DFT results

monoclinic Ga2O3, defect pair of lithium at the gallium position and tin at the gallium position, charge +1, spin 1, on the Ga site with 4 O at a mean 1.84 Å and the Ga site with 6 O at a mean 2.00 Å, about Cs symmetry, nucleus: Ga with 4 O at 1.82 to 1.86 Å, 3.3 Å from the atom with the most spin by DD-PBE0 on HSE06 geometries (remark: the isotropic part lacks core polarization) => ⁶⁹Ga isotropic hyperfine coupling -14.3 MHz, axial hyperfine coupling constant b of ⁶⁹Ga (with A∥ = a + 2b) 0.39 MHz
Ga1 N1, defect pair of cadmium at the gallium position and manganese at the gallium position, charge -1, spin 2, about Cs symmetry, nucleus: Ga with 4 N at 1.91 to 1.95 Å, 3.21 Å from the atom with the most spin, mean of 2 alike by HSE06 (remark: the isotropic part lacks core polarization) => ⁶⁹Ga isotropic hyperfine coupling 10.4 MHz, axial hyperfine coupling constant b of ⁶⁹Ga (with A∥ = a + 2b) 0.74 MHz
alpha-Al2O3 (No. 167), defect pair of gallium at the aluminum position and lanthanum at the aluminum position, charge +2, spin 1, about C1 symmetry, nucleus: Ga with 5 O at 1.82 to 2.13 Å, part of the defect, 2.37 Å from the atom with the most spin by HSE06 (remark: the isotropic part lacks core polarization) => ⁶⁹Ga isotropic hyperfine coupling -26.0 MHz, axial hyperfine coupling constant b of ⁶⁹Ga (with A∥ = a + 2b) -0.94 MHz
Al1 N1, defect pair of gallium at the aluminum position and germanium at the aluminum position, charge 0, spin 1/2, about Cs symmetry, nucleus: Ga with 4 N at 1.93 to 1.98 Å, part of the defect, 3.21 Å from the atom with the most spin by DD-PBE0 on HSE06 geometries (remark: this charge is never the stable one; rough, as it's sensitive to the k-mesh; the isotropic part lacks core polarization) => ⁶⁹Ga isotropic hyperfine coupling 0.13 MHz, axial hyperfine coupling constant b of ⁶⁹Ga (with A∥ = a + 2b) 0.25 MHz
Ga1 P1, defect pair of magnesium at the gallium position and a vacancy on the phosphorus sublattice, charge +1, spin 1/2, about C3v symmetry, nucleus: Ga with 4 P at 2.36 to 2.39 Å, 3.66 Å from the atom with the most spin, mean of 6 alike by DD-PBE0 on HSE06 geometries (remark: this charge is never the stable one; the isotropic part lacks core polarization) => ⁶⁹Ga isotropic hyperfine coupling 26.2 MHz, axial hyperfine coupling constant b of ⁶⁹Ga (with A∥ = a + 2b) 1.85 MHz